First-principles data

At the DFT (r2SCAN) level, Ca3Sc2HfAs6 (#12) shows an average net Bader charge per Ca atom of 1.42 e, an average net Bader charge per Sc atom of 1.68 e, an average net Bader charge per Hf atom of 1.87 e and an average net Bader charge per As atom of -1.58 e.

According to DFT (r2SCAN), Pd7Te3 (#12) has an average net Bader charge per Pd atom of -0.12 e and an average net Bader charge per Te atom of 0.27 e.

At the DFT (r2SCAN) level, Sc3RhGa3Sn2 (#189) shows an average net Bader charge per Sc atom of 1.50 e, an average net Bader charge per Rh atom of -1.40 e, an average net Bader charge per Ga atom of -0.10 e and an average net Bader charge per Sn atom of -1.40 e.

According to DFT (r2SCAN), La3Pd6Ag2 (#229) has an average net Bader charge per La atom of 1.36 e, an average net Bader charge per Pd atom of -0.54 e and an average net Bader charge per Ag atom of -0.34 e.